DFT results

an O vacancy in amorphous In-Ga-Zn oxide (In:Ga:Zn = 1:3:2) by r2SCAN (remark: a learned potential made the glass; not checked against measurements) => standard deviation over sites of the lowest single-hop vacancy migration barrier, charge +2 0.29 eV
monoclinic HfO2 (space group P21/c), Al on Hf's site next to interstitial Cu, charge +1, spin 1/2, about C1 symmetry, nucleus: Hf with 7 O at 2.04 to 2.22 Å, 3.88 Å from the atom with the most spin by HSE06 => atomic spin population (Voronoi partitioning) 0.003 electrons, d-orbital spin population in the atom's PAW sphere 0.002 electrons
reaction H2O* → OH* + H* on Rh(111) precovered with 1.3 hfac per nm², 1.57 nm² cell, hfac: hexafluoroacetylacetonate by harmonic transition-state theory on r2SCAN+rVV10//rev-vdW-DF2 (remark: the same calculation in rev-vdW-DF2 missed its lab check on clean surfaces' barriers; the slab's lower magnetic state isn't used) => log10(k_f/s⁻¹) at 200 °C 1.0, log10(k_f/s⁻¹) at 300 °C 3.2, log10(k_f/s⁻¹) at 400 °C 4.7, common logarithm of the rate constant of the back reaction in s⁻¹ per site, at 300 °C and unit coverages 5.0
PH3 on clean sphalerite-structure ZnS(110), intact molecule, surface coverage 0.82 nm^-2 by r2SCAN+rVV10 => energy cost of deforming the surface to its adsorbed geometry 0.22 eV, adsorbate distortion energy 0.08 eV, adsorbate-surface interaction energy E_int at the adsorbed geometry -1.11 eV, nonlocal dispersion component of E_ads -0.16 eV, adsorption ΔZPE 0.08 eV, top harmonic vibrational wavenumber of the adsorbate 2477 cm-1
bare MgO(100), Cl atom (in Cl3Si; bonded to Si; Cl-Si 2.03 Å; one of 2 alike) of the adsorbed product of the step Si2Cl6 → SiCl3* + SiCl3* (SiCl3 = trichlorosilyl), coverage 0.71 per nm² by HSE06 ΔSCF on r2SCAN+rVV10 geometries (remark: its lab check passed, but had no case like this; the product may have lower forms) => Cl 2p3/2 core ionization energy (relative to the vacuum level of the surface with no adsorbate, calibrated using one experimental peak) 204.92 eV
MgZnO2 (space group Pmc2_1), B incorporated on the O sublattice, ordered alloy, Wyckoff position 2a, neighbors: 2 Mg + 2 Zn, mean distance 1.98 Å by HSE06 => d_NN(B–O) at q = +1 1.37 Å, off-center distance of the B dopant, charge state +1 2.42 Å
a 3-layer stack of GaS in AbbA BccB CaaC stacking, sites lettered from the bottom, anions in capitals by optB86b-vdW (remark: not checked against measurements; this method probably binds layers somewhat too strongly) => interlayer binding energy per interface 19.22 meV/Å^2
K atom dissolved interstitially in amorphous Ru50Ti50, initial guess: largest voids, structure relaxed, mean across sites by RPBE on r2SCAN geometries (remark: not checked against measurements; a learned potential made the glass; the glass settled further at some sites) => dissolution energy relative to bulk K 4.27 eV, E_sol(TS) of the lowest-barrier hop, ref. bulk K 5.21 eV
a shorted capacitor of polar (Pca21) ZrO2 (111) between Ru(0001) electrodes, 6 cation planes thick, hcp Ru strained to fit the film, abrupt single-domain model, polarization counted from cubic fluorite, with 1/2 N added for each outermost cation at its top interface, polarized toward the top interface, at the interface that the polarization points away from by r2SCAN+rVV10 (remark: not checked against measurements) => height of the first electrode layer above the film's outermost cations 2.90 Å, electrode rumpling (first atomic layer) 0.17 Å, net charge of the nearer electrode half by Bader partitioning, normalised to interface area 1.47 e/nm², average net Bader charge of the outermost O in the film -1.25 e, z(outermost O) − z(outermost cations) in the film (z pointing outward) 0.99 Å
amorphous HfO2 film on amorphous Al2O3, Al atom (bonded to 5 O at 1.77 to 1.94 Å; 2.3 Å from the defect's centre; 2.1 Å into the amorphous Al2O3 from the interface) at interstitial H (charge +1; 1.9 Å into the amorphous Al2O3 from the interface) in a stack by HSE06 ΔSCF (remark: atoms' shifts narrowly missed their lab check; one small model of the interface; the frozen core made Al's shifts 12% off in test molecules) => ΔBE (Al 2p, same atom, with defect minus without) 0.78 eV
Mn at the coincidence-site interface formed by joining Cu(111) to Mo(110), energetically preferred site, coverage of one solute per 1.11 nm², surface cells matched 10:8, misorientation 5.3°, Mo in-plane strains 0.3% and -1.7% by r2SCAN (remark: an idealized interface, with no sites tried inside the Mo) => distance from the Mn solute to the nearest Cu atom 2.52 Å, distance from the Mn solute to the nearest Mo atom 2.68 Å, QTAIM charge of the Mn solute 0.56 e, m_Hirshfeld of the Mn solute 3.70 μB, atomic volume of the Mn solute (Voronoi) 13.0 Å^3
amorphous In-Zn oxide (In:Zn = 1:3), H atom (of a hydroxyl; nearest O at 1.073 and 1.34 Å; its O has Zn at 1.91 Å (which has 4 O), In at 2.16 Å (5 O), In at 2.17 Å (6 O)) at interstitial H (charge +1; as a hydroxyl; nearest metals Zn at 2.4 Å, Zn at 2.5 Å, In at 2.6 Å, In at 2.7 Å and In at 2.7 Å) by LAK on r2SCAN geometries (remark: such values missed their lab check, which had only other elements; a learned potential made the glass) => NQCC C_Q for ²H 0.071 MHz, electric-field-gradient (EFG) asymmetry η 0.14
OCHC(C)CHO on the (100) surface of iridium by RPBE//rev-vdW-DF2 (remark: the same calculation in rev-vdW-DF2 missed its lab check) => E_form (ref. CH4(g), H2O(g), H2(g)) 6.28 eV
C (space group Fd-3m), Al on C's site next to Mg on C's site, charge 0, spin 1/2, about Cs symmetry, nucleus: C with 4 C at 1.50 to 1.56 Å, 1.5 Å from the atom with the most spin, mean of 2 alike by HSE06 => ¹³C isotropic hyperfine parameter a_iso -6.11 MHz, anisotropic ¹³C HFC A_aniso (A∥ = A_iso + 2A_aniso) 1.50 MHz, atomic spin population (Voronoi partitioning) 0.003 electrons, integrated s spin density inside the atomic PAW sphere -0.001 electrons
sinoite (disilicon dinitride oxide), B incorporated on the Si sublattice complexed with N on the O site, q = -1, S = 1/2, approximately C1 symmetry by r2SCAN on HSE06 geometries => total net spin on boron atoms -0.01 electrons, total net spin on nitrogen atoms 0.98 electrons, total net spin on oxygen atoms 0.01 electrons, total net spin on silicon atoms 0.02 electrons
amorphous In-Ga-Zn-O (In:Ga:Zn = 1:1:2), O atom (bonded to 1 Ga and 2 Zn; 3.96 Å from the defect) at an O vacancy holding one H (charge -1; as H on metal; the missing O was bonded to 1 In, 1 Ga and 2 Zn; nearest metals In at 1.7 Å, Zn at 2.1 Å, Zn at 2.2 Å, Ga at 2.6 Å and Ga at 3.5 Å) by HSE06 on r2SCAN geometries (remark: such values missed their lab check; a learned potential made the glass; metals trap two of the electrons, and in HSE06 such forms are almost never as stable as charge +1) => ¹⁷O C_Q 5.34 MHz